Calculated properties

| formula | symmetry | case | method | remark | result |
|---|---|---|---|---|---|
| gas-phase reaction WF6 + cyclo[NHSiH2NHSiH2] → W(cyclo[NSiH2NHSiH2])F5 + HF | - | second reactant: a molecular model of a silazane ring of two Si; surface modeled: silicon nitride | ωB97M-V//ωB97X-D3(BJ) | - | Eckart tunneling coefficient of the highest-lying transition state at 100 °C 1; Eckart tunneling coefficient of the highest-lying transition state at 200 °C 1; Eckart tunneling coefficient of the highest-lying transition state at 300 °C 1; Eckart tunneling coefficient of the highest-lying transition state at 400 °C 1 |
| uncovered (111) face of rhodium | - | F atom (bonded to 3 Rh of the surface; one of 2 alike) of reacted F2 (split into 2 × F (on Rh)), adsorbed at a surface density of 1.01 × 10¹⁴ per cm² | PBEsol ΔSCF on r2SCAN+rVV10 geometries | not checked against measurements; other products may be lower | F 1s core-electron binding energy shift (ΔCEBE) from F-bound F in F2 vapor, vacuum-referenced by adding the adsorbate-free surface's work function -8.70 eV |
| tetragonal zirconium trialuminide(103) | I4/mmm | outer planes as cut: Al/Al/Al/Al at depths of 0.0/0.4/0.8/1.2 Å, number 2 by rising energy of 2 such terminations, which differ deeper down, axes: 4.0 × 4.0 × 17.3 Å | RPBE//rev-vdW-DF2 | not checked against measurements | surface energy per unit area (at mid-range chemical potentials) 1.41 J m⁻² |
| Ge | Fd-3m | under a constant hydrostatic tension of 2 GPa, in shear on (111) along [11-2], other stresses relaxed, stress and strain counted from the hydrostatic state | r2SCAN meta-GGA | on a k-mesh that may miss the band edges | computed band gap at 17.5% shear strain 0.00 eV; computed band gap at 21% shear strain 0.00 eV; computed band gap at 24.5% shear strain 0.00 eV; computed band gap at 28% shear strain 0.00 eV; computed band gap at 31.5% shear strain 0.00 eV; computed band gap at 35% shear strain 0.00 eV |